{"compound": "Ni2Si/c-BN(001) interface", "method": "r2SCAN with HSE06 band edges", "remark": "this method failed its lab check", "electron barrier height [eV]": 3.82, "hole barrier height [eV]": 1.96}
{"compound": "Au3In/ZnO(0001) interface", "method": "r2SCAN with HSE06 band edges", "remark": "this method failed its lab check", "electron barrier height [eV]": -0.14, "hole barrier height [eV]": 2.63}
{"compound": "Ti3InN(100)/AgI(100) contact", "method": "r2SCAN+rVV10 with HSE06 band edges", "remark": "this method failed a lab check: a barrier's change between two metals on one substrate", "electron barrier height [eV]": 0.45, "hole barrier height [eV]": 1.83}
{"compound": "NiAl(110)/cuprite-structured Cu2O(111) stack", "method": "r2SCAN+rVV10 with HSE06 band edges", "electron barrier height [eV]": 0.88}
{"compound": "Ti2AlC(0001)/rhombohedral Al2O3(0001) contact", "method": "r2SCAN+rVV10 with HSE06 band edges", "remark": "this method failed a lab check: a barrier's change between two metals on one substrate", "electron barrier height [eV]": 3.49, "hole barrier height [eV]": 4.70}
{"compound": "TbMg(111)/trigonal La2O3(0001) contact", "method": "r2SCAN+rVV10 with HSE06 band edges", "remark": "this method failed a lab check: a barrier's change between two metals on one substrate; 4f levels left out", "electron barrier height [eV]": 1.12, "hole barrier height [eV]": 4.15}
{"compound": "CuTe(001)/MoO3(100) contact", "method": "r2SCAN+rVV10 with HSE06 band edges", "remark": "this method failed a lab check: a barrier's change between two metals on one substrate", "electron barrier height [eV]": 0.32, "hole barrier height [eV]": 2.89}
{"compound": "NdSe(100)/Sc2O3(100) contact", "method": "r2SCAN+rVV10 with HSE06 band edges", "remark": "this method failed a lab check: a barrier's change between two metals on one substrate; 4f levels left out", "electron barrier height [eV]": 0.64, "hole barrier height [eV]": 5.04}
{"compound": "CoSi on In2AsP(001)", "method": "r2SCAN with HSE06 band edges", "remark": "this method failed a lab check: a barrier's change between two contacts on one III–V crystal; this method failed a lab check: a barrier's change between two nitrides or other such compounds on Si or Ge", "electron barrier height [eV]": 0.00, "hole barrier height [eV]": 0.76}
{"compound": "Hf(10-10)/CdO(100) contact", "method": "r2SCAN+rVV10 with HSE06 band edges", "remark": "this method failed a lab check: a barrier's change between two metals on one substrate", "electron barrier height [eV]": -1.32, "hole barrier height [eV]": 2.20}
{"compound": "Pd(111)/In2O3(110) (bixbyite type) stack", "method": "r2SCAN+rVV10 with HSE06 band edges", "electron barrier height [eV]": 0.25}
{"compound": "Ni/Ga2AsSb(001) interface", "method": "r2SCAN with HSE06 band edges", "remark": "this method failed a lab check: a barrier's change between two contacts on one III–V crystal; this method failed a lab check: a barrier's change between two nitrides or other such compounds on Si or Ge", "electron barrier height [eV]": 0.17, "hole barrier height [eV]": 0.24}